DFT results

NiFe2B (space group I-4), uniaxial strain ∥ [100]: +4.5%, transverse dimensions constant by HSE06 hybrid DFT => calculated band gap Eg 0.00 eV
Mg4HgSe2Te3 (space group R3m), uniaxial strain ∥ [11-20]: +1.6%, transverse dimensions constant by HSE06 hybrid DFT => calculated band gap Eg 1.49 eV
Ta2GaCl6 (space group C2/m), on the lattice of V2GaCl6 by r2SCAN+rVV10 (remark: doubtful: a missing or small moment may come from starting with too little spin, or none) => calculated band gap Eg 0.00 eV
GaNbZrC (space group P3m1) by DFT (PBEsol) => calculated band gap Eg 0.00 eV
SrH2F4 (space group Fddd), keeping the CaH2F4 lattice by HSE06 hybrid DFT => calculated band gap Eg 10.41 eV
WCr2PtC (space group P4/mmm) by HSE06 hybrid DFT => calculated band gap Eg 0.00 eV
Pd2Co (space group Cmcm), two-up, two-down spin sequence by HSE06 hybrid DFT => calculated band gap Eg 0.00 eV
C3H9ISn (space group P2_1/m), at a pressure of 1.5 GPa by HSE06+D3(BJ) => calculated band gap Eg 4.68 eV